reaction Ta(N(CH3)2)5(g) + 2 SiH4(g) → TaSi2(s) + 5 HCN(g) + 9 H2(g) + 5 CH3(g) by RPBE//rev-vdW-DF2 (remark: this method missed its lab check, putting depositions too far uphill) → ΔE_elec of reaction 15.08 eV, ΔG at 200 °C with each gas at 1 bar 1.80 eV, ΔG at 300 °C with each gas at 1 bar -0.49 eV, ΔG at 400 °C with each gas at 1 bar -2.81 eV
the reaction Rh(acac)3(g) + 57/2 O3(g) → Rh(s) + 9 CO2(g) + 6 CO(g) + 57/2 O2(g) + 21/2 H2O(g), acac: acetylacetonate by optB88-vdW//rev-vdW-DF2 (remark: this method missed its lab check, putting depositions too far uphill) → ΔE_elec of reaction -90.34 eV, ΔG at 200 °C with each gas at 1 bar -107.89 eV, ΔG at 300 °C with each gas at 1 bar -111.53 eV, ΔG at 400 °C with each gas at 1 bar -115.09 eV
the reaction MoCl4(g) + 6 SiH2Cl2(g) → MoSi2(s) + 4 SiCl4(g) + 6 H2(g) by RPBE//rev-vdW-DF2 (remark: this method missed its lab check, putting depositions too far uphill) → ΔE_elec of reaction -3.16 eV, ΔG at 200 °C with each gas at 1 bar -4.00 eV, ΔG at 300 °C with each gas at 1 bar -4.13 eV, ΔG at 400 °C with each gas at 1 bar -4.27 eV
the reaction 3 Al(CH3CH(CH2)CH3)3(g) + Cu(P(CH3)3)(acac)(g) → CuAl2(s) + Al(CH3CH(CH2)CH3)2(acac)(g) + 7 CH3C(CH2)CH3(g) + P(CH3)3(g) + 7/2 H2(g), acac: acetylacetonate by rev-vdW-DF2 (remark: this method missed its lab check, putting depositions too far uphill) → ΔE_elec of reaction 2.03 eV, ΔG at 200 °C with each gas at 1 bar -4.77 eV, ΔG at 300 °C with each gas at 1 bar -5.97 eV, ΔG at 400 °C with each gas at 1 bar -7.17 eV
the reaction MoCp(CO)2(NO)(g) + 2/3 CH3CH2OH(g) → Mo(s) + 5/6 CpH(g) + 1/6 CH2CHCCH(g) + 2/3 CH3CHO(g) + 3/2 CO2(g) + 2/3 HCN(g) + 1/6 N2(g) by optB88-vdW//rev-vdW-DF2 (remark: this method missed its lab check, putting depositions too far uphill) → ΔE_elec of reaction 0.38 eV, ΔG at 200 °C with each gas at 1 bar -1.35 eV, ΔG at 300 °C with each gas at 1 bar -1.67 eV, ΔG at 400 °C with each gas at 1 bar -2.00 eV
reaction Ni(iPr-dad)2(g) + 3 Al(CH3)3(g) → NiAl3(s) + 6 CH3CCH(g) + 3/2 C2H2(g) + 4 HCN(g) + 14 H2(g), iPr-dad: 1,4-diisopropyl-1,4-diazabutadiene by optB88-vdW//rev-vdW-DF2 (remark: this method missed its lab check, putting depositions too far uphill) → ΔE_elec of reaction 25.05 eV, ΔG at 200 °C with each gas at 1 bar 7.70 eV, ΔG at 300 °C with each gas at 1 bar 4.78 eV, ΔG at 400 °C with each gas at 1 bar 1.85 eV
net deposition reaction WCl₆ (g) + 10 SiH₃Cl (g) -> WSi₂ (s) + 8 SiCl₂ (g) + 15 H₂ (g) by optB88-vdW//rev-vdW-DF2 (remark: this method missed its lab check, putting depositions too far uphill) → ΔE_elec of reaction 6.61 eV, ΔG at 200 °C with each gas at 1 bar -1.51 eV, ΔG at 300 °C with each gas at 1 bar -3.01 eV, ΔG at 400 °C with each gas at 1 bar -4.53 eV
reaction IrH(CO)4(g) + 9/2 H2O2(g) → Ir(s) + 4 CO2(g) + 5 H2O(g) by RPBE//rev-vdW-DF2 (remark: this method missed its lab check, putting depositions too far uphill) → ΔE_elec of reaction -15.91 eV, ΔG at 200 °C with each gas at 1 bar -17.74 eV, ΔG at 300 °C with each gas at 1 bar -18.13 eV, ΔG at 400 °C with each gas at 1 bar -18.50 eV
reaction 1/2 [NiCl2]2(g) + 1/2 Si3H8(g) → NiSi(s) + 1/2 SiCl4(g) + 2 H2(g) by optB88-vdW//rev-vdW-DF2 (remark: this method missed its lab check, putting depositions too far uphill) → ΔE_elec of reaction -3.51 eV, ΔG at 200 °C with each gas at 1 bar -4.01 eV, ΔG at 300 °C with each gas at 1 bar -4.10 eV, ΔG at 400 °C with each gas at 1 bar -4.19 eV
reaction Ti(CH3)Cl3(g) + 21/4 SiH3Cl(g) → TiSi2(s) + SiCl3CH3(g) + 3/4 SiHCl3(g) + 3/2 SiCl2(g) + 15/2 H2(g) by rev-vdW-DF2 (remark: this method missed its lab check, putting depositions too far uphill) → ΔE_elec of reaction 0.33 eV, ΔG at 200 °C with each gas at 1 bar -2.01 eV, ΔG at 300 °C with each gas at 1 bar -2.44 eV, ΔG at 400 °C with each gas at 1 bar -2.88 eV
net reaction Ru(CH₂CHCHCH₂)(CO)₃(gas) + 11 H₂O(gas) → Ru(solid) + 7 CO₂(gas) + 14 H₂(gas) by optB88-vdW//rev-vdW-DF2 (remark: this method missed its lab check, putting depositions too far uphill) → ΔE_elec of reaction 3.18 eV, ΔG at 200 °C with each gas at 1 bar -3.62 eV, ΔG at 300 °C with each gas at 1 bar -4.53 eV, ΔG at 400 °C with each gas at 1 bar -5.48 eV
reaction 11/3 TiSi2(s) + Ti(C6H6)2(g) → 22/3 SiC(s) + 14/3 TiC(s) + 6 H2(g) by optB88-vdW//rev-vdW-DF2 (remark: this method missed its lab check, putting depositions too far uphill) → ΔE_elec of reaction -8.57 eV, ΔG at 200 °C with each gas at 1 bar -12.06 eV, ΔG at 300 °C with each gas at 1 bar -12.50 eV, ΔG at 400 °C with each gas at 1 bar -12.94 eV
the reaction Co(CO)4(g) + SiH2Cl2(g) → CoSi(s) + 4 CO(g) + 2 HCl(g) by RPBE//rev-vdW-DF2 (remark: this method missed its lab check, putting depositions too far uphill) → ΔE_elec of reaction 2.52 eV, ΔG at 200 °C with each gas at 1 bar -0.12 eV, ΔG at 300 °C with each gas at 1 bar -0.62 eV, ΔG at 400 °C with each gas at 1 bar -1.12 eV
the reaction 49/3 CuAl2(s) + Cu(hfac)(vtms)(g) → 2/3 Al2O3(s) + 3 Al4C3(s) + 2 AlF3(s) + 52/3 CuAl(s) + SiC(s) + 13/2 H2(g), hfac: hexafluoroacetylacetonate, vtms: vinyltrimethylsilane, SiC5H12 by optB88-vdW//rev-vdW-DF2 (remark: this method missed its lab check, putting depositions too far uphill) → ΔE_elec of reaction -29.01 eV, ΔG at 200 °C with each gas at 1 bar -31.61 eV, ΔG at 300 °C with each gas at 1 bar -31.84 eV, ΔG at 400 °C with each gas at 1 bar -32.07 eV
the reaction 13/3 AlH3(N(CH3)3)(g) + TiI4(g) → Al3Ti(s) + 4/3 AlI3(g) + 13/3 N(CH3)3(g) + 13/2 H2(g) by rev-vdW-DF2 (remark: this method missed its lab check, putting depositions too far uphill) → ΔE_elec of reaction -0.66 eV, ΔG at 200 °C with each gas at 1 bar -4.78 eV, ΔG at 300 °C with each gas at 1 bar -5.57 eV, ΔG at 400 °C with each gas at 1 bar -6.38 eV
reaction Co(tmeda)Cl2(g) + 16/3 SiH2I2(g) → CoSi2(s) + tmeda(g) + 8/3 SiI4(g) + 2/3 SiHCl3(g) + 5 H2(g), tmeda: tetramethylethylenediamine by r2SCAN+rVV10//rev-vdW-DF2 (remark: this method missed its lab check, putting depositions too far uphill) → ΔE_elec of reaction -1.70 eV, ΔG at 200 °C with each gas at 1 bar -2.95 eV, ΔG at 300 °C with each gas at 1 bar -3.17 eV, ΔG at 400 °C with each gas at 1 bar -3.39 eV